* tetragonal Ti₅Se₄(100) contact to hexagonal AlN(10-10), coincidence cell 2: r2SCAN+rVV10 with HSE06 band edges (remark: this method failed a lab check: a barrier's change between two metals on one substrate) n-SBH 2.68 eV, p-SBH 2.97 eV